Simulation summary

DFT-r2SCAN predicts that intermetallic Zr<sub>2</sub>Fe<sub>2</sub>Al [Cmmm] has a bulk elastic modulus of 118 GPa.
r2SCAN+SOC gives potassium strontium magnesium bromide (K<sub>2</sub>SrMgBr<sub>6</sub>) [P2<sub>1</sub>/c] a spin splitting of the valence band of 0.00 meV, a valence-band spin-splitting strength α<sub>v</sub> of 0.00 eV Å, a spin splitting of the conduction band of 0.00 meV and a conduction band spin splitting parameter α<sub>c</sub> of 0.00 eV Å.
r2SCAN+U predicts that cobalt iron protactinium oxide (CoFe<sub>2</sub>PaO<sub>6</sub>) [Pc] has an E_above_hull of 97 meV per atom, a density of 7.36 g/cm^3 and an energy of formation including the spin-orbit interaction of -2.285 eV/atom.
DFT-r2SCAN predicts that Fe2Pd2Au [C2/m] has a net spin moment of 1.4 μ_B/atom.
r2SCAN+U gives Ca3Cu2V3O12 [I41/acd] a ΔH<sub>f</sub> of -2.5 eV/atom.
DFT-r2SCAN predicts that lithium calcium cadmium antimonide (Li<sub>2</sub>CaCdSb<sub>2</sub>) [Pmc2<sub>1</sub>] has a number of electrons in occupied 4d states per Cd atom of 10, a mean energy of the filled cadmium 4d states measured from the valence band edge of -9.19 eV, a number of electrons in occupied 5s states per Sb atom of 1.7, a mean energy of the filled antimony 5s states measured from the valence band edge of -9.07 eV, a number of electrons in occupied 5p states per Sb atom of 4.8 and a mean energy of the filled antimony 5p states measured from the valence band edge of -2.02 eV.
r2SCAN+U gives cadmium vanadium oxide (CdV<sub>3</sub>O<sub>7</sub>) [Pnma] an avg. Bader vol. (Cd) of 14.4 Å³, an avg. Bader vol. (V) of 8.0 Å³ and an avg. Bader vol. (O) of 14.6 Å³.
r2SCAN+rVV10 predicts that potassium copper chloride (KCu<sub>6</sub>Cl<sub>12</sub>) [R-3] has a net spin moment of 0.3 μ_B/atom.